ZnPbTe<sub>2</sub> (P-4m2)
functional: SevenNet-l3i5+D3(BJ) (machine-learned potential)
remark: doubtful: the cell and its end members may not have kept one structure
energy of mixing from ZnTe and PbTe in the F-43m structure: 24.35 meV/atom